DFT results

PBEsol gives Mg3Zn2O5 (R-3m, No. 166) a bulk modulus of 168 GPa.